First-principles data

Crystal & Space group & Case & Functional & Remark & Result \\
\hline
ZnVN$_{2}$ & No. 166 & - & r2SCAN+D3(BJ)-ATM & - & near-Fermi-level density of states (DOS, window half-width ≈ 0.2 eV) 0.626 states/eV per atom; Fermi velocity averaged over the Fermi surface 2.783 10⁵ m/s \\
CaMgGa$_{3}$ & No. 119 & - & r2SCAN & - & near-Fermi-level density of states (DOS, window half-width ≈ 0.2 eV) 0.217 states/eV per atom; direction-averaged Drude plasma frequency 4.735 eV; ω$_{p}$ (basal plane) 5.201 eV; bare c-axis plasma frequency ω$_{p}$,c 3.627 eV; mean ρ$_{0}$ × λ over crystal directions 20.54 10⁻¹⁶ Ω m²; in-plane ρλ product 17.30 10⁻¹⁶ Ω m² \\
Au2B & Pnnm & on the lattice of Pt2B & HSE06 & - & near-Fermi-level density of states (DOS, window half-width ≈ 0.2 eV) 0.378 states/eV per atom \\
NbNi2Zn & P4/mmm & - & r2SCAN & - & near-Fermi-level density of states (DOS, window half-width ≈ 0.2 eV) 0.548 states/eV per atom; Fermi velocity averaged over the Fermi surface 4.249 10⁵ m/s; direction-averaged Drude plasma frequency 5.386 eV; ω$_{p}$ (basal plane) 5.693 eV; bare c-axis plasma frequency ω$_{p}$,c 4.710 eV; mean ρ$_{0}$ × λ over crystal directions 9.350 10⁻¹⁶ Ω m² \\
rock-salt zirconium nitride & No. 225 & - & HSE06 & - & near-Fermi-level density of states (DOS, window half-width ≈ 0.2 eV) 0.279 states/eV per atom; Fermi velocity averaged over the Fermi surface 12.02 10⁵ m/s \\
VMnFeSn & No. 216 & - & PBEsol & - & near-Fermi-level density of states (DOS, window half-width ≈ 0.2 eV) 0.261 states/eV per atom; Fermi velocity averaged over the Fermi surface 2.227 10⁵ m/s \\
HfSc3In4 & I4/mmm & - & optB88-vdW & - & near-Fermi-level density of states (DOS, window half-width ≈ 0.2 eV) 0.995 states/eV per atom \\
Pd$_{2}$CuAl$_{3}$ & No. 164 & - & HSE06 & - & near-Fermi-level density of states (DOS, window half-width ≈ 0.2 eV) 0.170 states/eV per atom \\
ZrNbAs & I4/mmm & +1.6% biaxial strain in the (001) plane & HISS & - & near-Fermi-level density of states (DOS, window half-width ≈ 0.2 eV) 0.437 states/eV per atom; strain energy 10.14 meV per atom; mean in-plane stress σ$_{∥}$ (positive = tensile) 5.239 GPa \\
Ca$_{2}$Pd$_{3}$Cu & No. 166 & - & HSE06 & - & near-Fermi-level density of states (DOS, window half-width ≈ 0.2 eV) 0.302 states/eV per atom \\
V$_{3}$MoSi$_{2}$ & No. 65 & - & r2SCAN & - & near-Fermi-level density of states (DOS, window half-width ≈ 0.2 eV) 0.779 states/eV per atom \\
Ti$_{3}$HfAl$_{2}$C$_{2}$ & No. 156 & - & PBEsol & - & near-Fermi-level density of states (DOS, window half-width ≈ 0.2 eV) 0.328 states/eV per atom; G$_{H}$ 116.3 GPa; E$_{VRH}$ 274.6 GPa; second-order elastic constant C$_{11}$ 311.4 GPa; second-order elastic constant C$_{12}$ 64.43 GPa; second-order elastic constant C$_{13}$ 66.36 GPa \\
TiNi2 & Cmcm & -1% uniaxial strain along [010] & WC & doubtful: the average over energy may be far from the value at the Fermi level itself, and can even change the other way & near-Fermi-level density of states (DOS, window half-width ≈ 0.2 eV) 0.905 states/eV per atom \\
MgHf$_{3}$N$_{4}$ & No. 221 & applied [001]–[110] shear of +2.4% & PBEsol & - & near-Fermi-level density of states (DOS, window half-width ≈ 0.2 eV) 0.150 states/eV per atom; strain energy 3.355 meV per atom; σ$_{shear}$ 4.060 GPa \\
SnMoTe$_{4}$ & No. 8 & - & HISS+SOC & - & near-Fermi-level density of states (DOS, window half-width ≈ 0.2 eV) 0.400 states/eV per atom \\
CuAgMnSiTe4 & I-4 & - & PBEsol & - & near-Fermi-level density of states (DOS, window half-width ≈ 0.2 eV) 0.132 states/eV per atom; near-E$_{F}$ spin polarization -6.26 %; highest spin moment of any atom 4.199 μ_B \\